Computed values

- M-type hexaferrite BaFe12O19: RPBE (remark: the highest polar mode's) zone-center TO phonon frequency 570 cm-1
- zinc-blende boron phosphide [F-43m]: LAK zone-center TO phonon frequency 827 cm-1; vs experiment: zone-centre TO phonon 24.6 THz
- mercury telluride (HgTe) [F-43m]: RPBE zone-center TO phonon frequency 85.9 cm-1; vs experiment: zone-centre TO phonon 118 cm⁻¹ (300 K)
- alpha-potassium bifluoride [I4/mcm]: r²SCANh (remark: the highest polar mode's) zone-center TO phonon frequency 1357 cm-1
- rutile manganese(II) fluoride: r²SCAN+D4 (remark: the highest polar mode's) zone-center TO phonon frequency 369 cm-1
- zinc-blende ZnTe: LAK zone-center TO phonon frequency 171 cm-1; vs experiment: zone-centre TO phonon 179 cm⁻¹ (zincblende, 298 K, Raman scattering)
- ilmenite NiTiO3 [R-3]: B3LYP (remark: the highest polar mode's) zone-center TO phonon frequency 687 cm-1
- wolframite-type MgWO4 [P2/c]: r²SCAN+D3 (remark: the highest polar mode's) zone-center TO phonon frequency 880 cm-1
- rock-salt niobium carbide [Fm-3m]: PET-OMAD, harmonic, on a structure that the potential relaxed and DFT didn't zone-center TO phonon frequency 519 cm-1; vs experiment: zone-centre TO phonon 17 THz (zone-centre optical mode, TO and LO not distinguished)
- beta-manganese sulfide [F-43m]: rVV10 zone-center TO phonon frequency 288 cm-1
- rock-salt rubidium fluoride: r²SCAN0 zone-center TO phonon frequency 160 cm-1; vs experiment: zone-centre TO phonon 154 cm⁻¹ (table mostly at 300 K)
- rock-salt MgS [Fm-3m]: optB86b-vdW zone-center TO phonon frequency 237 cm-1; vs experiment: zone-centre TO phonon 237 cm⁻¹ (NaCl type)
- trigonal lithium hexafluorozirconate: DFT-r2SCAN (remark: the highest polar mode's) zone-center TO phonon frequency 494 cm-1
- scheelite-type BaWO4 [I41/a]: RPBE (remark: the highest polar mode's) zone-center TO phonon frequency 773 cm-1
- cubic barium zirconate [Pm-3m]: B3LYP (remark: the highest polar mode's) zone-center TO phonon frequency 480 cm-1
- diamond cubic Si [Fd-3m]: r²SCAN+D3 zone-center TO phonon frequency 524 cm-1, longitudinal optical phonon frequency at the Γ point 524 cm-1; vs experiment: zone-centre TO phonon 522 cm⁻¹ (Raman scattering), zone-centre LO phonon 520 cm⁻¹ (diamond, degenerate with TO, Raman)